- oxygen vacancy near the a-La<sub>2</sub>O<sub>3</sub>/a-SiO<sub>2</sub> interface, at a depth of 4.6 Å in amorphous SiO<sub>2</sub> from interface 2, 2-fold coordinated by Si: HSE (remark: one site in one model; this method missed its lab check) (0/-2) charge transition level above the VBM of amorphous La<sub>2</sub>O<sub>3</sub> 4.55 eV, E<sub>C</sub> − E<sub>t</sub> (0/-2, a-La<sub>2</sub>O<sub>3</sub>) 0.18 eV, (0/-2) charge transition level above the VBM of amorphous SiO<sub>2</sub> 6.76 eV, E<sub>C</sub> − E<sub>t</sub> (0/-2, a-SiO<sub>2</sub>) 0.71 eV